At the MACE-MPA-0 (machine-learned potential) level, a neutral H interstitial in TiTa5Pt2 (space group P-4m2) (32-atom cell, from the pure elements) shows an E_form of -0.05 eV.
According to r2SCAN, the (1 0 0) Pd5Ni7 surface (space group C2/m) (t_film = 5.8 Å) has a density of states N(E) averaged over approximately EF ± 0.2 eV of 0.852 states/eV per atom, a spin polarisation in the vicinity of the Fermi level of -69.28 % and a largest single-site spin moment (m_max) of 1.178 Bohr magnetons.
At the HISS+SOC level, a (001) film of Nb8Pd (about 14 Å thick ({110} on the underlying cubic axes), with Zr for the outermost Nb) shows a WF of 4.48 eV.
According to HISS, the (0 1 0) ordered Sc0.5In0.5N surface (space group Pmc2_1) (t_film = 6.1 Å) (remark: doubtful: it includes the strain energy of another functional's geometry) has a surface energy σ of 1.41 J m⁻².
At the evGW0@r2SCAN level, a K-on-Rb substitution (site 1 of 2) in RbSe (space group P31m) (1 out of 18) shows a calculated largest Eg near the Fermi energy of 3.166 eV and a calculated energy separation between the highest filled and lowest empty states of 3.166 eV.
According to PET-OMAD-S (machine-learned potential), ScRhCuSi2 (space group I-4m2) (remark: without LO-TO splitting) has a top zone-centre optical mode of 499 1/cm.
At the r2SCAN+D3(BJ) level, the Ga(Sn) defect (site 2 of 4) in Sn2Si2Ge3 (space group Cm) (substituted fraction x = 1/12) shows a ΔE_sub of -0.25 eV.
At the v2-sregTM level, the (0 1 0) MgRh3In2 surface (space group Cmmm) (t_film = 13.4 Å) shows a density of states N(E) averaged over approximately EF ± 0.2 eV of 0.440 states/eV per atom.
According to HISS, the (001) surface of Rh2MoO6 (space group P42/mnm) (18.0 Å film) has an ionization potential of 4.41 eV.
According to r2SCAN, the neutral Si(Ge) defect (next to 4 Ge) in ordered Ge0.75Si0.25 (space group Cmcm) (calculated in a cell of 32 atoms) has a mean outward displacement of first-shell atoms from the defect site of -0.038 Å and a maximum displacement of a host atom from its unrelaxed position of 0.040 Å.
According to r2SCAN, Y2Ni2Cu3 (space group C2/m) has a density of states N(E) averaged over approximately EF ± 0.4 eV of 0.565 states/eV per atom.
According to r2SCAN+SOC, Co2PdNi6 (space group C2/m) has a magnetic moment per atom of 0.92 μB/atom.
According to r2SCAN, Cs2Te3 (space group Cmc2_1) has an a-axis lattice constant of 8.711 Å, a b-axis lattice constant of 12.35 Å and a c of 8.759 Å.
According to WC, the (11-20) BaSrSeTe surface (space group R3m) (t_film = 11.6 Å) has a calculated band-gap energy of 1.45 eV.
According to HSE06+D3(BJ), the Fe(Ta) defect (14-fold site) in Ta2Se (space group P4/nmm) (substituted fraction x = 1/16) has a ΔE_sub of 1.32 eV.
According to r2SCAN, a neutral Al-on-Ag antisite in NiAgCu4Al2 (space group R3m) (32-atom cell, from the pure elements) has an E_form of -0.69 eV.